DFT results

- PtRhSc₂ [P4/mmm]: r²SCAN interband contribution to ε<sub>2</sub> at 0.5 eV 62, interband contribution to ε<sub>2</sub> at 0.75 eV 43, interband contribution to ε<sub>2</sub> at 1 eV 24, interband contribution to ε<sub>2</sub> at 1.25 eV 13, interband contribution to ε<sub>2</sub> at 1.5 eV 11, interband contribution to ε<sub>2</sub> at 2 eV 7.9
- Ba<sub>4</sub>InMg<sub>3</sub> [P4/mmm]: r²SCAN interband contribution to ε<sub>2</sub> at 3 eV 6.6, interband contribution to ε<sub>2</sub> at 5 eV 2.5
- PdPt<sub>3</sub>Y<sub>4</sub> [Pmm2]: r²SCAN interband contribution to ε<sub>2</sub> at 3 eV 11, interband contribution to ε<sub>2</sub> at 5 eV 7.6
- RhTiZn<sub>6</sub> [P-6m2]: r²SCAN interband contribution to ε<sub>2</sub> at 0.5 eV 37, interband contribution to ε<sub>2</sub> at 0.75 eV 43, interband contribution to ε<sub>2</sub> at 1 eV 35, interband contribution to ε<sub>2</sub> at 1.25 eV 28, interband contribution to ε<sub>2</sub> at 1.5 eV 19, interband contribution to ε<sub>2</sub> at 2 eV 21
- CaAg6Ga4 [P-6m2]: r²SCAN interband contribution to ε<sub>2</sub> at 0.5 eV 103, interband contribution to ε<sub>2</sub> at 0.75 eV 71, interband contribution to ε<sub>2</sub> at 1 eV 46, interband contribution to ε<sub>2</sub> at 1.25 eV 32, interband contribution to ε<sub>2</sub> at 1.5 eV 18, interband contribution to ε<sub>2</sub> at 2 eV 13
- C<sub>2</sub>GaSV<sub>4</sub> [P-6m2]: r²SCAN interband contribution to ε<sub>2</sub> at 3 eV 14, interband contribution to ε<sub>2</sub> at 5 eV 14
- ordered Hf<sub>0.75</sub>Zr<sub>0.25</sub> [Imm2]: r²SCAN interband contribution to ε<sub>2</sub> at 3 eV 18, interband contribution to ε<sub>2</sub> at 5 eV 6.6
- CuPdSe4 [P2/c]: r²SCAN interband contribution to ε<sub>2</sub> at 0.5 eV 32, interband contribution to ε<sub>2</sub> at 0.75 eV 14, interband contribution to ε<sub>2</sub> at 1 eV 8.2, interband contribution to ε<sub>2</sub> at 1.25 eV 13, interband contribution to ε<sub>2</sub> at 1.5 eV 20, interband contribution to ε<sub>2</sub> at 2 eV 18
- Sc2CO [C2/c]: r²SCAN interband contribution to ε<sub>2</sub> at 3 eV 5.9, interband contribution to ε<sub>2</sub> at 5 eV 7.7
- AgAu<sub>2</sub>MgZn<sub>2</sub> [P-3m1]: r²SCAN interband contribution to ε<sub>2</sub> at 0.5 eV 62, interband contribution to ε<sub>2</sub> at 0.75 eV 48, interband contribution to ε<sub>2</sub> at 1 eV 49, interband contribution to ε<sub>2</sub> at 1.25 eV 38, interband contribution to ε<sub>2</sub> at 1.5 eV 21, interband contribution to ε<sub>2</sub> at 2 eV 8.5
- Bi<sub>2</sub>CLa<sub>6</sub>N [Fm-3m]: r²SCAN+rVV10 interband contribution to ε<sub>2</sub> at 0.5 eV 8.2, interband contribution to ε<sub>2</sub> at 0.75 eV 38, interband contribution to ε<sub>2</sub> at 1 eV 21, interband contribution to ε<sub>2</sub> at 1.25 eV 9.1, interband contribution to ε<sub>2</sub> at 1.5 eV 9.0, interband contribution to ε<sub>2</sub> at 2 eV 6.4
- Ga<sub>11</sub>Sr<sub>3</sub> [Immm]: r²SCAN interband contribution to ε<sub>2</sub> at 3 eV 17, interband contribution to ε<sub>2</sub> at 5 eV 4.8
- Fe<sub>3</sub>Mo<sub>4</sub> [P6/mmm]: r²SCAN interband contribution to ε<sub>2</sub> at 0.5 eV 160, interband contribution to ε<sub>2</sub> at 0.75 eV 108, interband contribution to ε<sub>2</sub> at 1 eV 74, interband contribution to ε<sub>2</sub> at 1.25 eV 57, interband contribution to ε<sub>2</sub> at 1.5 eV 47, interband contribution to ε<sub>2</sub> at 2 eV 31
- ordered TiGa<sub>1.5</sub>Al<sub>1.5</sub> [Pmmm]: r²SCAN interband contribution to ε<sub>2</sub> at 0.5 eV 63, interband contribution to ε<sub>2</sub> at 0.75 eV 41, interband contribution to ε<sub>2</sub> at 1 eV 23, interband contribution to ε<sub>2</sub> at 1.25 eV 16, interband contribution to ε<sub>2</sub> at 1.5 eV 13, interband contribution to ε<sub>2</sub> at 2 eV 15
- B<sub>2</sub>GeV<sub>5</sub> [I4/mcm]: r²SCAN interband contribution to ε<sub>2</sub> at 0.5 eV 53, interband contribution to ε<sub>2</sub> at 0.75 eV 56, interband contribution to ε<sub>2</sub> at 1 eV 39, interband contribution to ε<sub>2</sub> at 1.25 eV 35, interband contribution to ε<sub>2</sub> at 1.5 eV 30, interband contribution to ε<sub>2</sub> at 2 eV 21
- AgS<sub>2</sub>Sc<sub>4</sub> [Cmcm]: r²SCAN interband contribution to ε<sub>2</sub> at 3 eV 7.1, interband contribution to ε<sub>2</sub> at 5 eV 6.2